First-principles data

Na2Li2SeS (P4mm) by r2SCAN → m_h* (ab plane) 0.74 m_0, effective hole mass along the crystallographic c axis 4.4 m_0
La₄O₄BrCl₃ (#99) by r2SCAN → m_h* (ab plane) 1.9 m_0, effective hole mass along the crystallographic c axis 6.0 m_0
SnSiS3 (P21/c) by r2SCAN+rVV10 → m*_h,b 0.55 m_0, m_h* at 4° from [101̄] 1.2 m_0, effective mass of holes in the [101] direction 4.5 m_0
C₆H₈FeN₈O₂S₂ (#15) by r2SCAN+rVV10 → a-axis hole effective mass 24 m_0, m*_h,b 32 m_0
Rb₃Na₂CuP₂ (#194) by r2SCAN+rVV10 → m_h* (ab plane) 3.5 m_0, effective hole mass along the crystallographic c axis 1.4 m_0
CuInPuS3 (Cmcm) by r2SCAN → m*_h,b 0.86 m_0, a-axis hole effective mass 1.7 m_0, effective hole mass along the crystallographic c axis 2.0 m_0
KNa₄FeO₄ (#61) by r2SCAN+U → a-axis hole effective mass 7.9 m_0
K₂GeOS₂ (#12) by r2SCAN+rVV10 → m_h at 4° to the (001) plane normal 1.9 m_0, m*_h,b 2.4 m_0, hole eff. mass (4° from a) 14 m_0